| Compound | Space group | System | Method | Remark | Result |
|---|---|---|---|---|---|
| SiMe3Cl adsorbed on Ge(111), with one H on each top Ge atom | - | associative (non-dissociative) adsorption at 0.80 nm⁻² | r2SCAN+rVV10 | - | deformation energy of the surface 0.00 eV; deformation energy of the adsorbate 0.00 eV; interaction energy of the deformed adsorbate and surface -0.28 eV; nonlocal dispersion term of the adsorption energy -0.23 eV |
| GaP | - | Ga-site Tc, most stable configuration of each charge state | hybrid DFT (HSE06) | a doubtful electronic state; not checked against measurements | change in formation energy at a hydrostatic volume change of -1.5% (charge +1, Fermi level at the valence band top) -2 meV; change in formation energy at a hydrostatic volume change of +1.5% (charge +1, Fermi level at the valence band top) 3 meV; change in formation energy at -2% biaxial strain in the (001) plane in the most favourable orientation (charge +1, Fermi level at the valence band top) 50 meV; change in formation energy at +2% biaxial strain in the (001) plane in the most favourable orientation (charge +1, Fermi level at the valence band top) 127 meV; change in formation energy at -1% strain under uniaxial stress along [110] in the most favourable orientation (charge +1, Fermi level at the valence band top) 60 meV; change in formation energy at +1% strain under uniaxial stress along [110] in the most favourable orientation (charge +1, Fermi level at the valence band top) 32 meV |
| α-Al2O3 | - | Al-site As, total magnetic moment 1 μB for q = -3 and 0 μB for q = -4, metastable configuration at q = -4 | DD-r2SCAN | one charge is never the lowest (negative U); an unsure charge correction | mass-weighted displacement ΔQ between the charge states (-3/-4) 3.10 amu^½ Å; largest displacement of an atom between the charge states (-3/-4) 0.24 Å |
| amorphous Ga-Zn oxide (Ga:Zn = 1:2) | - | Zn atom (bonded to 4 O; 2.46 Å from the defect) at interstitial H (charge -1; as a hydroxyl; nearest metals Zn at 2.2 Å, Zn at 2.4 Å, Zn at 2.5 Å, Zn at 2.6 Å and Zn at 2.7 Å) | LAK on r2SCAN geometries | such values missed their lab check; a learned potential made the glass; metals trap two of the electrons, and in HSE06 such forms are almost never as stable as charge +1; includes a lasting rearrangement of the glass | quadrupole coupling C_Q of ⁶⁷Zn 27.4 MHz |
| bare (010) β-Ga2O3 | - | surface Ga atom (bonded to 3 O, and to S of the adsorbate; level with the adsorbate-free surface's top heavy atom; one of 2 alike) beside reacted H2S (split into SH (on Ga) and H (on O)), coverage 0.73 × 10¹⁴ cm⁻² | PBEsol ΔSCF on r2SCAN+rVV10 geometries | its lab check passed, but had no case like this; the surface is metastable, as it has a lower form; other products may be lower | core-level Ga 2p3/2 binding-energy shift (relative to the substrate's own line) 0.00 eV |
| gas-phase ion-pair formation e⁻ + SeH(NHtBu) → Se(NHtBu)⁺ + H⁻ + e⁻ | - | - | CCSD(T)//ωB97X-D3(BJ) | not checked against measurements | thermochemical threshold energy at 0 K 9.68 eV |
| the reaction Ir(EtCp)(chd)* → Ir(chd)* + (EtCp)* on Ir(211) precovered with 7.7 O per nm² | - | 1.82 nm² cell, chd: 1,3-cyclohexadiene | harmonic transition-state theory on r2SCAN+rVV10//rev-vdW-DF2 | the same calculation in rev-vdW-DF2 missed its lab check on clean surfaces' barriers; an adsorbate's ring lies on the surface, and has nearly left its metal; the barrier may be too high, as the path starts above the reactants' lowest state; may be too fast, as any rise to the separated fragments isn't counted | log10 of the forward rate constant in s⁻¹ (200 °C) 4.9; log10 of the forward rate constant in s⁻¹ (300 °C) 6.5; log10 of the forward rate constant in s⁻¹ (400 °C) 7.6 |
| tetragonal SrTiO3(001) (SrO termination), hydroxylated: 3.3 nm⁻² OH bridging two Sr, 3.3 nm⁻² lattice OH | - | etch step *Ti + *OH + HF(g) → *Ti-F + H2O(g) (HF turning OH into H2O, with its F going to Ti), cell area 1.21 nm² | RPBE//r2SCAN+rVV10 | not checked against measurements; the surface is metastable, as it has a lower form | reaction energy (from the separated reactants to the separated products) -0.55 eV |
| monoclinic ZrO2 | P2_1/c | O interstitial, total magnetic moment 0 μB for q = +2 and 1 μB for q = +1 | HISS | a lower electronic state was found; one charge is never the lowest (negative U); such values missed their lab check | relaxation energy (charge +2, from the geometry of charge +1) 2.31 eV; Huang Rhys factor (charge +2, from the geometry of charge +1) 33; effective phonon energy (charge +2, along the +2/+1 configuration coordinate) 69 meV; relaxation energy (charge +1, from the geometry of charge +2) 4.39 eV; Huang Rhys factor (charge +1, from the geometry of charge +2) 130; effective phonon energy (charge +1, along the +2/+1 configuration coordinate) 33 meV |
| hexagonal La2O3 | P-3m1 | La-site Sn, total magnetic moment 0 μB for q = -1 and 1 μB for q = -2, metastable configuration at q = -1 | DD-r2SCAN + one-dimensional multiphonon theory with HSE06 coupling | one charge is never the lowest (negative U); one vibration describes it poorly; from an extrapolated curve; such values missed their lab check badly, and real capture can be far faster | direct multiphonon capture cross-section at 300 K (electron capture at charge -1) 3.6e-19 cm² |
| the aqueous cleavage of the Si-C bond of SiF3-CH=CH2 (a cluster model of a low-k film, as made or after a plasma) by acid hydrolysis with H3O⁺ | - | 3 further explicit waters, etchant at 1 mol/L, associative path | ωB97M-V/C-PCM//B3LYP-D4 | this method missed its lab check; probably too high, as the hydronium must stay beside the bond | Gibbs energy of the reactant complex relative to the separated reactants (25 °C) 44.9 kJ/mol; Gibbs energy of the intermediate relative to the separated reactants (adduct, 25 °C) 73.9 kJ/mol; Gibbs energy of the second transition state relative to the separated reactants (Si-O forms, Si-C breaks and 2 H transfers, 25 °C) 161.4 kJ/mol; Gibbs energy of the product complex relative to the separated reactants (25 °C) -22.2 kJ/mol |
| amorphous multicomponent oxide with In, Ga and Zn cations in a mole ratio of 2:1:1 | - | In atom (bonded to 6 O at 2.05 to 2.60 Å), defect-free quenched configuration #8 | LAK on r2SCAN geometries | such values missed their lab check, which had only other elements; a learned potential made the glass | quadrupole coupling C_Q of ¹¹⁵In -202 MHz |
| T-phase (P42/nmc) HfO2 (112) film with 7 layers of metal ions and vacuum on both sides | - | indices in the a, b, c = 3.6, 3.6, 5.2 Å setting, adsorbate-free | r2SCAN+rVV10 | the same calculation in HSE06 missed its lab check; the k-mesh can miss a band edge | ionisation energy (from the bulk band edge, mean of both faces) 7.21 eV |
| a shorted capacitor of polar (Pca21) Hf0.5Zr0.5O2 (001) between Mo(110) electrodes | - | 8 cation planes thick, ordered alloy, bcc Mo strained to fit the film, abrupt single-domain model, polarization counted from cubic fluorite, polarized from bottom to top, with one added H atom between cation planes 5 and 6 from the bottom, one per 79 Å², neutral cell | PBEsol with a finer k-mesh on r2SCAN+rVV10 geometries | not checked against measurements; includes a change in the film far from the defect | formation energy of the added H (relative to H2 at 0 K, uncorrected) 1.01 eV |
| a free-standing (001) film of 6 cation layers cut from polar orthorhombic (Pca21) ZrO2 | - | polar axis c, 1×2 cell, with 2 × (OH⁻ added on the positive face and H⁺ added on the negative face), doped with 2 In for Zr and 1 O vacancy per 53 Å² cell, dopants in the outermost cation layer at the polarization's negative face | one-shot HSE06 on r2SCAN+rVV10 orbitals and geometries | not checked against measurements | solution energy (taking up bixbyite In2O3 and giving off monoclinic ZrO2) -0.147 eV per In |
| atomic F adsorbed on Co/Si-terminated CoSi2(110) | - | - | optB88-vdW//rev-vdW-DF2 | the same calculation in rev-vdW-DF2 missed its lab check on binding energies | harmonic free energy of adsorption at 10 Pa (200 °C) -4.06 eV; harmonic free energy of adsorption at 10 Pa (300 °C) -3.86 eV; harmonic free energy of adsorption at 10 Pa (400 °C) -3.65 eV |
| product complex of the gas-phase protolysis Rh(hfac)(CO)2 + HCl → RhCl(CO)2 + Hhfac | - | singlet; Hhfac: hexafluoroacetylacetone (enol), hfac: hexafluoroacetylacetonate | PBE0-D3(BJ)//ωB97X-D3(BJ) | not checked against measurements | enthalpy at 298 K relative to the separated reactants -12.4 kJ/mol |
| O vacancy with added SH near the interface of amorphous SiO2 on amorphous InGaZnO4 | - | z = 0.8 Å into amorphous InGaZnO4, with z = 0 at interface 1 | hybrid DFT (HSE06) | one site in one model; a metastable level; the passivant doesn't stay bonded at the defect; includes a wider rearrangement of the stack; an unsure charge correction; this method missed its lab check | transition level above valence band of amorphous InGaZnO4 (+4/+3) 1.43 eV |
| clean RuAl(110) surface | - | ordered monolayer of the alkyne C8H6 (R-C≡CH → RCC* + ½ H2, R = phenyl), coverage 3.99 molecules nm⁻², 2 per surface cell | rev-vdW-DF2 | this kind of calculation missed its lab check; r2SCAN+rVV10's magnetism here may be an artefact | monolayer thickness (from the uncoated surface's top atom to the molecules', not counting H) 6.0 Å |
| amorphous indium zinc oxide with an atomic In:Zn ratio of 5:1 | - | O atom (neighbours Zn at 2.00 Å (which has 4 O), In at 2.11 Å (5 O), In at 2.19 Å (6 O), In at 2.41 Å (5 O); 3.24 Å from the defect) at an O vacancy (charge 0; the missing O was bonded to 3 In; nearest metals In at 1.7 Å, In at 1.8 Å, In at 2.1 Å, In at 3.5 Å and In at 3.8 Å) | HSE06 on r2SCAN geometries | such values missed their lab check; a learned potential made the glass; it may ionize in a larger cell | quadrupole coupling C_Q of ¹⁷O 1.24 MHz; field-gradient asymmetry η 0.36 |
| ZnTe | - | Zn-site C, neutral point defects, number density 1·10²⁰ cm⁻³ | PBEsol (partly with r2SCAN force constants) + T-matrix and Boltzmann transport | the same calculation in r2SCAN missed its lab check; from a small supercell, whose images affect the defect strongly | reduction of the lattice thermal conductivity at 300 K 49 %; added thermal resistivity at 300 K 45 m K/kW |
| a shorted capacitor of wurtzite GaN (0001) between Mo-ended MoN(0001) electrodes | - | 8 cation planes thick, NiAs-type MoN strained to fit the film, single domain | self-consistent HSE06 on r2SCAN+rVV10 geometries | not checked against measurements; an interface reacted; a band edge is near the Fermi level in r2SCAN+rVV10, so carriers may spill into the film; a hybrid is unreliable in the metal | out-of-plane electric field in the film (negative if it opposes the polarization) 3.9 MV/cm |
| HCOOH(ads) → HCO(ads) + OH(ads) on Cl-covered Rh(211), initial Cl coverage 5.6 atoms nm⁻² | - | A = 1.07 nm² | rev-vdW-DF2 | this method missed its lab check on clean surfaces' barriers; the barrier may be too high, as the path starts above the reactants' lowest state; the layer rearranges into a higher form than its reference, and a lower one may exist | activation barrier from the adsorbed reactant 1.00 eV; reverse activation barrier from the separately adsorbed products 0.68 eV; energy of the transition state relative to the gas-phase reactant 0.44 eV; energy of the transition state less that on the clean surface, both relative to the gas 0.79 eV |
| gas-phase proton-transfer reaction Ti(CH3O)3F + CH3OH → Ti(CH3O)4 + HF | - | - | ωB97M-V//ωB97X-D3(BJ) | - | Eckart tunneling factor at the highest transition state (100 °C) 1; Eckart tunneling factor at the highest transition state (200 °C) 1; Eckart tunneling factor at the highest transition state (300 °C) 1; Eckart tunneling factor at the highest transition state (400 °C) 1 |